Simulation summary

Compound & Symmetry & Case & experiment & Functional & Remark & Specific surface energy [J m⁻²] \\
\hline
MoSn2 & P6222 & (0001) surface, 9.9 Å film & - & PET-MAD-S 1.6+D3(BJ) (machine-learned potential) & - & 1.39 \\
B20 nickel monosilicide (001) surface & - & film thickness 4.5 Å & - & GGA-PBEsol & doubtful: it includes the strain energy of another functional's geometry & 1.44 \\
monoclinic intermetallic Ta$_{2}$WMo$_{2}$ (100) surface & No. 12 & film thickness 13.1 Å & - & EAM (force field) & - & 2.38 \\
rhombohedral intermetallic PdNi$_{4}$ (10-11) surface & No. 166 & film thickness 4.5 Å & - & MEAM (force field) & - & 1.83 \\
wurtzite mercury(II) selenide (11-20) surface & - & film thickness 10.9 Å & - & GGA-PBEsol & - & 0.17 \\
TiO2-II & Pbcn & (100) surface, 4.5 Å film & TiO2 (rutile, P42/mnm): mean surface energy 2.2 J/m² (surface enthalpy) & Buckingham (force field) & - & 2.42 \\
orthorhombic indium gallium aluminum phosphide In$_{3}$GaAlP$_{5}$ (010) surface & No. 44 & film thickness 8.1 Å & - & r²SCAN & doubtful: it includes the strain energy of another functional's geometry & 0.80 \\
ZrSiO4 & I-4m2 & (100) surface, 3.8 Å film & - & GGA-PBE & - & 0.59 \\
cubic potassium sodium selenide KNaSe (110) surface & No. 216 & film thickness 7.7 Å & - & SevenNet-0 (machine-learned potential) & - & 0.23 \\
Hg2SSe & Pmc21 & (110) surface, 3.7 Å film & - & PET-MAD-S 1.6 (machine-learned potential) & - & 0.17 \\
galena (lead monosulfide) & No. 225 & (110) face, film thickness 18.8 Å & - & PET-OMAD-S (machine-learned potential) & - & 0.47 \\
monoclinic tungsten molybdenum silicide WMoSi$_{4}$ (100) surface & No. 12 & film thickness 11.7 Å & - & GGA-PBE & doubtful: it includes the strain energy of another functional's geometry & 2.43 \\
cubic intermetallic SmCd (110) surface & No. 221 & film thickness 5.5 Å & - & r²SCAN & doubtful: it includes the strain energy of another functional's geometry & 0.61 \\
orthorhombic BaFe$_{2}$OS$_{2}$ (100) surface & No. 59 & film thickness 7.7 Å & - & GGA-PBEsol & - & 0.50 \\
GaAlSb2 & R3m & (11-20) surface, 8.6 Å film & - & GGA-PBE & doubtful: it includes the strain energy of another functional's geometry & 0.48 \\
Zr3Ga2 & P4/mbm & (100) surface, 10.9 Å film & - & GGA-PBE & doubtful: it includes the strain energy of another functional's geometry & 2.07 \\
trigonal lutetium(III) fluoride (10-10) surface & No. 164 & film thickness 13.4 Å & - & PET-OMat-S (machine-learned potential) & - & 0.33 \\
tetragonal scandium aluminum nitride ScAlN$_{2}$ (001) surface & No. 141 & film thickness 8.4 Å & - & WC & doubtful: it includes the strain energy of another functional's geometry & 1.54 \\
orthorhombic caesium lead bromide (010) surface & No. 62 & film thickness 4.5 Å & - & PET-MAD-S 1.6 (machine-learned potential) & - & 0.14 \\
BaCdSbF & P4/nmm & (100) surface, 9.1 Å film & - & r²SCAN & - & 0.56 \\
monoclinic intermetallic CoFe (010) surface & No. 11 & film thickness 8.0 Å & - & MEAM (force field) & - & 2.27 \\
rhombohedral TiHfCN (11-20) surface & No. 160 & film thickness 6.3 Å & - & GGA-PBE & doubtful: it includes the strain energy of another functional's geometry & 3.17 \\
trigonal intermetallic RuCo$_{3}$Ni$_{2}$ (11-20) surface & No. 156 & film thickness 7.6 Å & - & vdW-DF2 & doubtful: it includes the strain energy of another functional's geometry & 2.10 \\
TaNbP2 & Pc & (010) surface, 9.4 Å film & - & GGA-PBEsol & - & 2.61 \\
tetragonal CsLiTeO$_{4}$ (100) surface & No. 82 & film thickness 9.1 Å & - & PBE+D3(BJ) & doubtful: it includes the strain energy of another functional's geometry & 0.37 \\
B2 VMn (110) surface & - & film thickness 6.1 Å & - & GGA-PBE & doubtful & 3.18 \\
löllingite (iron diarsenide) & - & (100) face, film thickness 7.9 Å & - & rev-vdW-DF2 & doubtful & 2.24 \\
orthorhombic intermetallic W$_{3}$Ag (010) surface & No. 65 & film thickness 8.8 Å & - & GGA-PBEsol & - & 2.67 \\
orthorhombic Pd$_{2}$SiGe (010) surface & No. 26 & film thickness 6.2 Å & - & GGA-PBE & doubtful: it includes the strain energy of another functional's geometry & 1.37 \\
rhombohedral indium gallium sulfide InGaS$_{3}$ (10-10) surface & No. 155 & film thickness 3.7 Å & - & PBE+D4 & doubtful: it includes the strain energy of another functional's geometry & 0.29 \\
fluorite-type PtSn$_{2}$ (111) surface & No. 225 & film thickness 11.3 Å & - & GGA-PBEsol & doubtful: it includes the strain energy of another functional's geometry & 0.62 \\
rhombohedral intermetallic Li$_{5}$TlIn (11-20) surface & No. 160 & film thickness 11.4 Å & - & LDA & - & 0.77 \\